Calculated properties

compound & system & method & remark & activation energy for reaction out of the adsorbed state from the Arrhenius equation at 250 °C [eV] & log10 of the forward rate constant from the adsorbed state (s⁻¹) at 250 °C & log10 k$_r$ (reverse reaction, k$_r$ in s⁻¹) at 250 °C & lg(r$_f$ / s⁻¹) per site, reverse reaction excluded, T = 250 °C \\
\hline
a-SiO$_2$ with a surface OH coverage of 4.1 per nm² & reaction O-H* + Ru(tmm)(CO)3 → O-Ru(CO)3(tmm·H)* (Ru(tmm)(CO)3 = tricarbonyl(trimethylenemethane)ruthenium) at a full inhibitor layer of CF3COOH (bound by CF3COOH + OH* → C2O2F3* + H2O; 3.4 per nm²), less one molecule per cell,, 1.45 nm² supercell, gas pressure 10 Pa & transition-state theory on optB88-vdW//r2SCAN+rVV10 & not checked against measurements; from a constrained structure, not a true saddle; one patch of a glass that a learned potential made; the slab has a lower form; with estimated vibrations & 1.13 & 1.1 & 4.8 & -5.7 \\